DFT results

compound & system & functional & electron affinity [eV] \\
\hline
MgCu$_{2}$Se$_{2}$ & (11$\bar{2}$0)-oriented film, film thickness ~8 Å, plane indexed on the ordered lattice, S replacing the outermost Se atoms & LDA & 4.31 \\